C22H10Cl4N2 (P-1), at 1 GPa
functional: r²SCAN+D3(BJ)
longest H–neighbour distance in the first coordination sphere: 1.085 Å
volumetric strain: -6.674 %

NiAu2InBi (P3m1), on the lattice of PdAu2InBi
functional: HSE06
theoretical bandgap: 0.00 eV

triclinic sodium mercury gallium sulfide (NaHg2GaS4) (P1)
functional: r2SCAN
remark: doubtful: it includes the strain energy of another functional's geometry
E_f: -0.67 eV/atom

Cs2TeCl4Br2 (I4/mmm)
functional: PET-MAD-S 1.6 (machine-learned potential)
elastic stiffness coefficient c44: 8.07 GPa
VRH Poisson's ratio: 0.268
polycrystalline longitudinal elastic wave velocity v_l: 2.323 km/s
speed of sound (shear waves, polycrystal): 1.308 km/s
Debye temperature derived from elastic moduli: 133.5 K